Calculated properties

formula & space group & case & functional & energy relative to the unstrained cell [meV/atom] & mean in-plane stress, positive in tension [GPa] \\
\hline
Fe-Co-Pt-Ni compound FeCoPtNi & #47 & +2.4% biaxial strain parallel to (010), zero out-of-plane strain & EAM (force field) & 15.30 & 8.248 \\
ordered Sr$_{0.5}$Ca$_{0.5}$HfO$_{3}$ & #121 & under biaxial strain of -1.2% in the (001) plane & r²SCAN & 3.892 & -3.979 \\
ordered In$_{0.5}$Ga$_{0.5}$AlO$_{3}$ & #8 & -3% biaxial strain parallel to (010), zero out-of-plane strain & SevenNet-0 (machine-learned potential) & 22.94 & -11.50 \\
ordered Ge$_{0.5}$Si$_{0.5}$C & #156 & under biaxial strain of +1% in the (0001) plane & r²SCAN & 3.821 & 5.438 \\
ordered InTe$_{0.25}$Se$_{0.25}$S$_{0.5}$ & #6 & under biaxial strain of -1.5% in the (001) plane & GGA-PBEsol & 2.126 & -0.870 \\
rock-salt ScN & Fm-3m & -1.5% biaxial strain in the (001) plane & GGA-PBEsol & 8.322 & -7.991 \\
ordered Hf$_{0.5}$Zr$_{1.5}$CN & #8 & -4.5% biaxial strain parallel to (001), zero out-of-plane strain & LDA & 117.5 & -38.78 \\
Ga2AlAs2Sb & I-4m2 & +1% biaxial strain in the (001) plane & GGA-PBEsol & 1.492 & 0.969 \\